Simulation summary

## PdNi<sub>5</sub>Al<sub>6</sub> [C2/m], +1.5% equibiaxial strain in (010), other strain components zero
DFT-PBE results
density of states within about 0.4 eV of the Fermi level: 0.423 states/eV per atom

## Ta<sub>4</sub>Co<sub>6</sub>RhCu [Cm], external pressure of 3 GPa
DFT-r2SCAN results
density of states within about 0.4 eV of the Fermi level: 1.068 states/eV per atom
spin polarisation near the Fermi level: -9.20 %
largest spin moment on one atom: 1.615 μB